{"formula": "Mg2Co3Cu", "sg": "R-3m", "xc": "r2SCAN", "imaginary part of the interband dielectric function at 0.5 eV": 48, "imaginary part of the interband dielectric function at 0.75 eV": 36, "imaginary part of the interband dielectric function at 1 eV": 28, "imaginary part of the interband dielectric function at 1.25 eV": 21, "imaginary part of the interband dielectric function at 1.5 eV": 17, "imaginary part of the interband dielectric function at 2 eV": 15}
{"formula": "Nb5Sr2O9", "sg": "P4/mmm, tetragonal", "xc": "r2SCAN", "imaginary part of the interband dielectric function at 3 eV": 5.6, "imaginary part of the interband dielectric function at 5 eV": 4.2}
{"formula": "Ag2Au2Zn7", "sg": "Imm2", "xc": "r2SCAN", "imaginary part of the interband dielectric function at 3 eV": 12, "imaginary part of the interband dielectric function at 5 eV": 3.1}
{"formula": "ZrPd6Sn", "sg": "P4/mmm", "xc": "r2SCAN", "imaginary part of the interband dielectric function at 0.5 eV": 8.8, "imaginary part of the interband dielectric function at 0.75 eV": 18, "imaginary part of the interband dielectric function at 1 eV": 40, "imaginary part of the interband dielectric function at 1.25 eV": 42, "imaginary part of the interband dielectric function at 1.5 eV": 38, "imaginary part of the interband dielectric function at 2 eV": 30}
{"formula": "InCu4Ho", "sg": "F-43m, cubic", "xc": "r2SCAN", "imaginary part of the interband dielectric function at 0.5 eV": 0.04, "imaginary part of the interband dielectric function at 0.75 eV": 4.0, "imaginary part of the interband dielectric function at 1 eV": 31, "imaginary part of the interband dielectric function at 1.25 eV": 51, "imaginary part of the interband dielectric function at 1.5 eV": 95, "imaginary part of the interband dielectric function at 2 eV": 36}
{"formula": "BaSb2", "sg": "P21/m", "xc": "r²SCAN+rVV10", "imaginary part of the interband dielectric function at 3 eV": 16, "imaginary part of the interband dielectric function at 5 eV": 8.1}
{"formula": "Ta4C3", "sg": "R3m, rhombohedral", "xc": "r2SCAN", "imaginary part of the interband dielectric function at 3 eV": 14, "imaginary part of the interband dielectric function at 5 eV": 12}
{"formula": "InAgMgLa", "sg": "F-43m, cubic", "xc": "r2SCAN", "imaginary part of the interband dielectric function at 3 eV": 11, "imaginary part of the interband dielectric function at 5 eV": 5.9}